First-principles data

crystal & system & theory & remark & initial-state chemical shift of the Zn 1s binding energy from its mean in the defect-free film [eV] & initial-state Zn 1s core-level shift (CLS) from the same atom's binding energy in the pristine structure [eV] \\
\hline
InGaZnO4 in a low-density amorphous state at 5.24 g/cm³ & Zn atom (bonded to 3 O and 1 H; to 4 O without the defect; 1.75 Å from the defect) at interstitial H (charge -1; as H on metal; nearest metals Zn at 1.7 Å, Zn at 1.8 Å, Zn at 2.9 Å, In at 3.0 Å and Ga at 3.6 Å) & r²SCAN & not checked against measurements; a learned potential made the glass; usually not the lowest form at this charge; includes a lasting rearrangement of the glass; without the cell's charged background, about 0.2 eV higher per unit of positive charge; with the core hole its sign may differ & 0.36 & 0.17 \\